Task: estimate the HSE06 result for monoclinic Li2CdTe2 (P21/m, #11).
Answer: calculated band gap 1.35 eV